In₄Ga₃As₆Sb (R3m, No. 160) by BLYP → theoretical band gap 0.00 eV
NiIn2O4 (Imma), on the lattice of NiGa2O4 by PBEsol+DMFT → largest screened d-shell local moment in the paramagnetic phase 1.798 Bohr magnetons, maximum equal-time d-shell moment 1.854 Bohr magnetons
IrTeF (P3m1, No. 156) by r²SCAN+D3(BJ) → theoretical minimum direct energy gap 1.792 eV
Sc₂GeS₄ (Fd-3m, No. 227) by hybrid DFT (HSE06) → theoretical minimum direct energy gap 1.620 eV, hole effective mass (harmonic mean over directions) 0.465 m_0
CeAuOS (Cmme, No. 67) by hybrid DFT (HSE06) → magnetic moment 0.25 μ_B/atom
Pb₃CdSe₂Te₂ (R-3m, No. 166), (11-20) plane strained biaxially by +0.75% by PET-MAD-S 1.6 (machine-learned potential) → volume per atom 30.5 A^3/atom
TaNbVN₃ (P3m1, No. 156) by SCAN → near-Fermi-level density of states (DOS, window half-width ≈ 0.2 eV) 0.089 states/eV per atom
tetragonal scheelite BiVO4 (I41/a), +0.8% biaxial strain in the (001) plane by DFT (PBEsol) → m_e* 1.07 m_0